{"compound": "clean MgO(100)", "system": "surface Mg atom (bonded to 5 O, and to O of the adsorbate; 0.1 Å above the adsorbate-free surface's top heavy atom) beside intact adsorbed acetic acid, coverage 0.71 per nm²", "method": "r2SCAN+rVV10", "remark": "at best metastable, as a reacted form is lower", "shortest bond length Mg-O [Å]": 2.11, "longest bond length Mg-O [Å]": 2.20, "bond length Mg-O (to the adsorbate) [Å]": 2.17}